| formula | symmetry | system | functional | remark | quadrupole coupling constant C_Q(²⁷Al) [MHz] | Voronoi atomic spin population ρ [electrons] |
|---|---|---|---|---|---|---|
| AlN (aluminum nitride) | - | aluminum antisite on the nitrogen site, charge +3, spin 1/2, about C1 symmetry, nucleus: Al with 3 N at 1.79 to 1.94 Å and 1 Al at 2.31 Å, 2.31 Å from the atom with the most spin | PBEsol on HSE06 geometries | this charge is never the stable one | -18.0 | 0.166 |
| α-Al2O3 | R-3c | Ge on Al's site next to a vacancy of Al, charge 0, spin 1, about C1 symmetry, nucleus: Al with 6 O at 1.84 to 1.99 Å, 1.87 Å from the atom with the most spin, mean of 2 alike | DD-PBE0 on HSE06 geometries | the ground state is unsure | -2.05 | -0.004 |